Calculated properties

TlCrO₂Cl₂ (space group Pmm2, #25), spins ferromagnetic
functional: rVV10
polycrystalline shear modulus in the Voigt-Reuss-Hill approximation: 17.95 GPa
VRH Young's modulus: 46.56 GPa
maximum local spin moment: 2.522 Bohr magnetons
Poisson's ratio (Voigt–Reuss–Hill average): 0.297